Calculated properties

Task: estimate the PBE0-D3(BJ) on r2SCAN+rVV10 geometries result for the reaction Si-N + HF → Si-F + H-N of one molecule with one Si-N bond in amorphous hydrogenated silicon nitride (SiN:H) with 20 atomic percent hydrogen (simulation cell Si$_{44}$N$_{62}$H$_{26}$) (at one 1.86 Å bond picked for a low product, with the attacked Si bonded to 4 N, and the leaving N to 3 Si at angles of 120° and 128° to the bond) (remark: not checked against measurements; the glass is a bond-switching model).
Answer: E(pre-reaction complex) − E(empty glass) − E(free molecule) 0.15 eV

Task: estimate the RPBE//rev-vdW-DF2 result for CH3C adsorbed on Ru(10-15) (remark: the same calculation in rev-vdW-DF2 missed its lab check).
Answer: formation energy w.r.t. CH$_{4}$(g) + H$_{2}$(g) 1.80 eV

Task: estimate the r2SCAN-D4//PBE0-D3(BJ) result for the gas-phase reaction Hf(OMe)4 + NH3 → Hf(NH2)(OMe)3 + MeOH (remark: not checked against measurements; the saddle lies below the separated products; the barrier from the reactants' complex may be much higher).
Answer: one-step activation enthalpy at 298 K relative to the separated reactants 27.7 kJ/mol

Task: estimate the r2SCAN with a full core hole result for an O atom (neighbours Ga at 1.90 Å (which has 4 O), Ga at 2.04 Å (5 O), Zn at 2.05 Å (4 O); 2.38 Å from the defect) at an O vacancy (charge +2; the missing O was bonded to 2 In, 1 Ga and 1 Zn; nearest metals In at 2.1 Å, Ga at 2.2 Å, Zn at 2.5 Å, Zn at 3.6 Å and In at 3.6 Å) in amorphous oxide with a metal composition of In:Ga:Zn = 1:3:2 (remark: such values missed their lab check; a learned potential made the glass).
Answer: O K-edge XAS onset shift vs. the same atom in the defect-free structure -0.15 eV and O K-edge absorption centroid shift relative to the same atom without the defect -0.66 eV

Q: What does HSE06-D3(BJ)//r2SCAN+rVV10 give for the reaction O-H* + MoCl5 → O-MoCl4* + HCl at a full inhibitor layer of aniline (bound by aniline + OH* → C6H6N* + H2O; 4.2 per nm²), less one molecule per cell, on a-HfO$_{2}$ slab with 6.7 surface OH per nm² (1.19 nm² cell) (remark: not checked against measurements; one patch of a glass that a learned potential made; other bonds change too)?
A: The ΔE$_{rxn}$ (separated reactants → adsorbed products) is -1.52 eV and the energy of the separated products relative to the separated reactants is -1.87 eV.

Q: What does PBE0-D3(BJ) give for the gas-phase reaction V(OiPr)4 → VH(OiPr)3 + Me2CO (remark: not checked against measurements)?
A: The enthalpy of reaction at 298 K is 191.4 kJ/mol and the entropy change of the reaction at 298 K and 1 bar is 203 J/(mol K).

Task: estimate the scalar-relativistic CCSD(T) result for an isolated pair of neutral F and Ta atoms (lowest electronic state found, head-on collision, by centre-of-mass energy) (remark: not checked against measurements).
Answer: distance of closest approach r$_{0}$ at E = 300 eV 0.691 Å, distance of closest approach r$_{0}$ at E = 1000 eV 0.4918 Å and distance of closest approach r$_{0}$ at E = 3000 eV 0.3365 Å

Task: estimate the r2SCAN+rVV10//rev-vdW-DF2 result for the reaction CCHCHO* → CCHCO* + H* on Co(0001) (remark: the same calculation in rev-vdW-DF2 missed its lab check).
Answer: barrier height from the adsorbed reactant to the transition state 0.57 eV

Task: estimate the rev-vdW-DF2 result for SiH$_{3}$(ads) on Cu(111) (0.9 nm² cell).
Answer: work function at an adsorbate density of 7.8 nm⁻² 4.80 eV and Bader net charge per adsorbed species (mean) at 7.8/nm² 0.02 e

Q: What does HSE06 on r2SCAN geometries give for Al solute atom at an Ga lattice site near the I1 SF on (0001) of hexagonal GaN (gallium nitride) [P6$_{3}$mc] (charge 0) (remark: not checked against measurements)?
A: The segregation energy at the site closest to the fault plane (negative = bound) is 0.001 eV and the E$_{seg}$ at the most stable site near the fault, negative for binding is 0.000 eV.

Q: What does PBE0-D3(BJ) give for the gas-phase reaction WCl4(OH)2 → WCl3(OH)2 + Cl?
A: The interatomic distance from tungsten to the chlorine atom of the leaving ligand in the reactant is 2.386 Å, the total Wiberg-Mayer bond index to the leaving ligand is 0.70, the relaxed force constant of the bond that breaks is 146 N/m, the net Bader charge on the leaving group in the reactant is -0.56 e and the non-ZPE-corrected dissociation energy to fragments in their unrelaxed geometries is 317 kJ/mol.

Task: estimate the RPBE//rev-vdW-DF2 result for the reaction NH2* → NH* + H* on Al-terminated Al3Ti(110).
Answer: barrier height from the adsorbed reactant to the transition state 1.09 eV